{"compound": "cubic cesium lead fluoride", "method": "r2SCAN", "electronic permittivity by r2SCAN": 2.84}
{"compound": "BaMgSiS4", "space_group": "I222", "method": "r2SCAN", "electronic permittivity by r2SCAN": 4.12}
{"compound": "La₂PoI₄", "space_group": "C2/m, No. 12", "method": "r2SCAN", "electronic permittivity by r2SCAN": 6.28}
{"compound": "TeOF2", "space_group": "P41", "method": "r2SCAN", "electronic permittivity by r2SCAN": 3.23}
{"compound": "PbSnO₂", "space_group": "Pmma, No. 51", "method": "r2SCAN", "electronic permittivity by r2SCAN": 6.72}
{"compound": "cesium tellurite", "space_group": "P31m, No. 157", "method": "r2SCAN", "electronic permittivity by r2SCAN": 3.00}
{"compound": "KBiCl₂F₆", "space_group": "P6₃/mmc, No. 194", "method": "r2SCAN", "electronic permittivity by r2SCAN": 2.15}
{"compound": "Cs₄RbBr₅", "space_group": "R3̄m, No. 166", "method": "r2SCAN", "electronic permittivity by r2SCAN": 2.93}
{"compound": "K3ZnH5", "space_group": "I4/mcm", "method": "r2SCAN", "electronic permittivity by r2SCAN": 2.86}
{"compound": "Cs₂GeI₄", "space_group": "Fmm2, No. 42", "method": "r2SCAN", "electronic permittivity by r2SCAN": 5.63}
{"compound": "CaPbLu₂O₅", "space_group": "Cmcm, No. 63", "method": "r2SCAN", "electronic permittivity by r2SCAN": 4.72}
{"compound": "Mg(N3)2", "space_group": "P2/m", "method": "r2SCAN", "electronic permittivity by r2SCAN": 2.53}
{"compound": "Na₃Cd₂Cl₇", "space_group": "R3̄m, No. 166", "method": "r2SCAN", "electronic permittivity by r2SCAN": 2.75}
{"compound": "Hg₂RhTaO₆", "space_group": "R3̄, No. 148", "method": "r2SCAN", "electronic permittivity by r2SCAN": 8.11}
{"compound": "Hf2TeO6", "space_group": "C2/c", "method": "r2SCAN", "electronic permittivity by r2SCAN": 4.95}
{"compound": "Rb₂GaB₅O₁₀·4H₂O", "space_group": "C222₁, No. 20", "method": "r2SCAN", "electronic permittivity by r2SCAN": 2.25}
{"compound": "scheelite-type sodium pertechnetate", "method": "r2SCAN", "electronic permittivity by r2SCAN": 3.05}
{"compound": "potassium dicyanamide", "space_group": "C2, No. 5", "method": "r2SCAN", "electronic permittivity by r2SCAN": 2.27}
{"compound": "Lu₃AlO₆", "space_group": "R3, No. 146", "method": "r2SCAN", "electronic permittivity by r2SCAN": 3.90}
{"compound": "LuAcO₃", "space_group": "I4/mcm, No. 140", "method": "r2SCAN", "electronic permittivity by r2SCAN": 4.38}
{"compound": "Na3BiZnS4", "space_group": "R3m", "method": "r2SCAN", "electronic permittivity by r2SCAN": 6.10}
{"compound": "Mg₂In₂Se₅", "space_group": "C2, No. 5", "method": "r2SCAN", "electronic permittivity by r2SCAN": 5.60}
{"compound": "Ba₃GaS₄Cl", "space_group": "Pnma, No. 62", "method": "r2SCAN", "electronic permittivity by r2SCAN": 4.51}
{"compound": "SrCa₂F₆", "space_group": "P3̄m1, No. 164", "method": "r2SCAN", "electronic permittivity by r2SCAN": 2.19}
{"compound": "Au₄I₃Cl", "space_group": "Cmm2, No. 35", "method": "r2SCAN", "electronic permittivity by r2SCAN": 6.11}
{"compound": "bismuth oxysulfide", "space_group": "Pnnm, No. 58", "method": "r2SCAN", "electronic permittivity by r2SCAN": 9.52}
{"compound": "magnesium orthosilicate", "space_group": "Imma, No. 74", "method": "r2SCAN", "electronic permittivity by r2SCAN": 2.93}
{"compound": "NaLi₃WO₅", "space_group": "P1̄, No. 2", "method": "r2SCAN", "electronic permittivity by r2SCAN": 3.46}
{"compound": "Na₂LiAlF₆", "space_group": "Fm3̄m, No. 225", "method": "r2SCAN", "electronic permittivity by r2SCAN": 1.89}
{"compound": "NaLiPb₂F₆", "space_group": "Fm3̄m, No. 225", "method": "r2SCAN", "electronic permittivity by r2SCAN": 3.47}
{"compound": "Ba2ZnWO6", "space_group": "Fm-3m", "method": "r2SCAN", "electronic permittivity by r2SCAN": 4.54}
{"compound": "cesium hexafluorosilicate", "space_group": "P3̄m1, No. 164", "method": "r2SCAN", "electronic permittivity by r2SCAN": 2.01}